Simulation summary

According to r²SCAN+rVV10, VNi₂TeSe₂ (#11) has an elastic stiffness C11 of 31.9 GPa, an elastic stiffness C12 of 19.2 GPa, an elastic stiffness C13 of 23.4 GPa, an elastic stiffness C22 of 101 GPa, an elastic stiffness C23 of 21.2 GPa and an elastic stiffness C33 of 81.9 GPa.

At the DFT (r2SCAN) level, D03 WTa₃ shows an elastic stiffness C11 of 328 GPa, an elastic stiffness C12 of 181 GPa and an elastic stiffness C44 of 73.5 GPa.